Task: estimate the HSE12s result for the (010) facet of Ag$_{4}$Au$_{3}$ (No. 71) (8.2 Å slab).
Answer: density of states within about 0.2 eV of the Fermi level 0.251 states/eV per atom

Q: What does TM give for the (010) facet of AuCa$_{2}$Ga (No. 38) (8.2 Å slab)?
A: The density of states within about 0.2 eV of the Fermi level is 0.850 states/eV per atom.

Q: What does rev-vdW-DF2 give for a (100) film of Hf$_{2}$MgNi$_{2}$ (roughly 7 angstroms thick, using the ordered phase's crystallographic axes)?
A: The density of states within about 0.2 eV of the Fermi level is 0.808 states/eV per atom.

Q: What does HISS give for the (11$\bar{2}$0) facet of N$_{2}$OSnTi$_{4}$ (No. 187) (6.1 Å slab)?
A: The density of states within about 0.2 eV of the Fermi level is 0.320 states/eV per atom.

Task: estimate the DFT (PBEsol) result for the (001) facet of Co$_{6}$ScTi$_{5}$ (No. 71) (6.3 Å slab) (remark: doubtful).
Answer: density of states within about 0.2 eV of the Fermi level 0.820 states/eV per atom

Q: What does DFT (PBEsol) give for LaScCu4 (P6/mmm)?
A: The density of states within about 0.2 eV of the Fermi level is 0.734 states/eV per atom, the shear modulus (Hill average) is 24.92 GPa, the Young's modulus (Hill average) is 68.31 GPa, the elastic constant C11 is 149.6 GPa, the elastic constant C12 is 88.59 GPa and the elastic constant C13 is 61.56 GPa.

Q: What does DFT (PBEsol) give for the (100) surface of SrZn2AlSi (I4mm) (6.4 Å film) (remark: doubtful)?
A: The density of states within about 0.2 eV of the Fermi level is 0.460 states/eV per atom.

Q: What does HISS give for CuMo$_{2}$Ru (No. 99)?
A: The density of states within about 0.2 eV of the Fermi level is 0.666 states/eV per atom and the mean Fermi velocity is 3.616 10⁵ m/s.

Q: What does hybrid DFT (HSE06) give for Cu$_{2}$GaY$_{2}$ (No. 15)?
A: The density of states within about 0.2 eV of the Fermi level is 0.391 states/eV per atom.

Q: What does SCAN+rVV10 give for the (11-20) surface of Mg3Pd (P63/mmc) (9.2 Å film) (remark: doubtful)?
A: The density of states within about 0.2 eV of the Fermi level is 0.493 states/eV per atom.

Q: What does HSEsol give for the (110) facet of Heusler AlTiZr$_{2}$ (7.2 Å slab)?
A: The density of states within about 0.2 eV of the Fermi level is 0.476 states/eV per atom, the spin polarisation near the Fermi level is -19.95 % and the largest spin moment on one atom is 1.773 μB.

Q: What does hybrid DFT (HSE06) give for the (111) facet of CLa$_{6}$Sb$_{2}$ (No. 225) (5.8 Å slab)?
A: The density of states within about 0.2 eV of the Fermi level is 1.294 states/eV per atom.

Q: What does DFT (r2SCAN) give for the (110) facet of MoTa (No. 47) (11.7 Å slab)?
A: The density of states within about 0.2 eV of the Fermi level is 0.701 states/eV per atom.

Q: What does N12 give for the (0001) facet of S$_{4}$Ta$_{3}$ (No. 176) (6.6 Å slab)?
A: The density of states within about 0.2 eV of the Fermi level is 0.403 states/eV per atom.

Q: What does DFT (PBEsol) give for the (110) facet of Al$_{3}$Co$_{2}$Nb (No. 123) (4.0 Å slab)?
A: The density of states within about 0.2 eV of the Fermi level is 0.796 states/eV per atom.

Task: estimate the HSE12 result for the (110) facet of CrMn$_{4}$Nb$_{5}$ (No. 123) (6.4 Å slab).
Answer: density of states within about 0.2 eV of the Fermi level 0.407 states/eV per atom, spin polarisation near the Fermi level -19.45 % and largest spin moment on one atom 3.773 μB